Simulation summary

Compound	Symmetry	Case	Functional	Computed smallest direct gap [eV]
triclinic C5H6N2O5	P-1	+2.4% equibiaxial strain in (001), other strain components zero	r2SCAN+rVV10	2.913
cubic YGaO3	Pm-3m	-	hybrid DFT (HSE06)	5.017
triclinic C6H4ClNO2	P-1	-	r2SCAN+D3(BJ)	3.753
C10H10Br4N2Zn	P21/c	-	HSE06+D3(BJ)	2.861
cubic Cs2LiYI6	Fm-3m	[110] axis strained by +2%, remaining dimensions unchanged	DFT-PBEsol	2.907
rhombohedral BaCO3 (barium carbonate)	R32	-	hybrid DFT (HSE06)	5.979
rhombohedral C3H12AlN	R3m	at 1 GPa	HSE06+D3	6.847
monoclinic GaInAl2N4	C2/m	+1.5% strain applied along the [001] axis	CAM-B3LYP	6.535